Computed values

compound; symmetry; method; remark; result; experiment
C40 NbSi2; P6222; GGA-PBEsol; -; PBEsol temperature derivative of pressure at constant volume and 300 K 3.89 MPa/K; -
NaB2N2; Pmc21; r2SCAN+rVV10, for the best-conducting or the mean polarisation; -; "photon energy at which the imaginary part of the interband dielectric function reaches 1 (highest-conductivity polarization or polarization average) 5.25 eV; energy of the lowest-lying plasmon mode for the most conducting or the mean polarization 2.44 eV"; -
Zr6IrIn2; P-62m; r²SCAN; -; formation energy from the elements -0.47 eV atom⁻¹; -
tetragonal AlNaSiO₄; I-4; PBEsol, of the electrons alone, at long wavelengths; -; "refractive index 1.564; refractive index anisotropy (Δn) 0.013"; AlNaSiO4 (nepheline, P63): refractive index 1.542 (at 589 nm), size of the birefringence 0.005 (single crystal, at 589 nm)
BiMgO(BO3); Pbcn; HSE; -; "computed minimum direct band gap 4.23 eV; computed SOC-corrected band gap 4.03 eV"; -
AlHf₂C MAX phase; P6₃/mmc; r²SCAN; -; ρ(300 K) for 8 nm × 8 nm wire from r2SCAN 22.2 μΩ-cm; -
tetragonal VO₅P; P4/n; r2SCAN+rVV10; -; formation energy from the elements -2.46 eV atom⁻¹; VO5P (phase not stated): formation enthalpy -1658.5 kJ/mol (298 K)
mixed-valence perovskite AuCsI₃; -; r2SCAN+rVV10 with independent particles and HSE06's gap, where absorption reaches 1 per μm; by direct transitions alone, 0.03 eV above the indirect gap; photon energy at which the absorption coefficient reaches 1 μm⁻¹ 0.80 eV; -
monazite-type ThSiO₄; -; r²SCAN; -; "high-frequency relative permittivity 3.79; minimum optical phonon frequency at q = 0 79 cm^-1; highest phonon frequency at Γ with the non-analytical term correction 1057 cm^-1"; -
tetragonal Nb₂Te; P4/mmm; r2SCAN+D4, from the Fermi surface; -; directionally averaged Drude plasma energy 3.54 eV; -
tetragonal Rh₂CaSi₂; I4/mmm; phonons alone in r2SCAN, at 300 K; -; electron mean free path λ (300 K) 15.7 nm; -
rhombohedral ordered Na₀.₅Li₂.₅As; R-3m; HSE; -; computed energy band gap 1.75 eV; -
ThPtCd; Pnma; r²SCAN; -; "transport spin polarization (negative if minority spins dominate) 0.0 %; lowest plasma frequency ωp along any direction 2.48 eV; largest principal value of the plasma frequency tensor 4.43 eV; resistivity × mean free path (ρλ) 19.2 10⁻¹⁶ Ω m²; resistivity times electron mean free path along the axis where the product is smallest 12.6 10⁻¹⁶ Ω m²; product of bulk resistivity and mean free path along the least favourable axis 32.2 10⁻¹⁶ Ω m²"; -
trigonal Mo₂HfO₈; P-3m1; PBE0; -; "computed minimum direct band gap 5.73 eV; mass density 4.28 g/cm3"; -
rhombohedral GaGeCl₃; R-3; optB86b-vdW; -; mass density 2.98 g/cm3; -
tetragonal VHoO₄; I4₁/a; GGA-PBEsol; -; formation energy from the elements -3.08 eV atom⁻¹; -